Q: What does r²SCAN give for Y3WO9B in P6_3, hexagonal?
A: The CBM effective mass is 2.80 m₀.

Q: What does r²SCAN give for GaAg4Sr in Cmmm, orthorhombic?
A: The elastic constant C44 is 23.5 GPa, the elastic constant C55 is 30.2 GPa and the elastic constant C66 is 22.5 GPa.